At the rev-vdW-DF2 level, a 4-layer stack of H-MoTe2 in AbA BcB CbC BcB stacking (atomic planes listed from the bottom, A/B/C for anions and a/b/c for cations) (remark: not checked against measurements; sensitive to the choice of valence shells) shows an Eb per interface of 23.64 meV/Å^2.